Simulation summary

Q: What does LAK on r2SCAN geometries give for a Ga atom (bonded to 4 O; 3.52 Å from the defect) at an O vacancy holding one H (charge +1; as H on metal; the missing O was bonded to 1 In and 2 Ga; nearest metals Ga at 1.8 Å, Ga at 2.0 Å, In at 2.5 Å, In at 3.2 Å and Zn at 3.2 Å) in amorphous InGaZnO4 (cooled at 270 K/ps) (remark: such values missed their lab check; a learned potential made the glass; includes a lasting rearrangement of the glass; the sign means little, as η is near 1)?
A: The NQCC C_Q for Ga-71 is 6.2 MHz.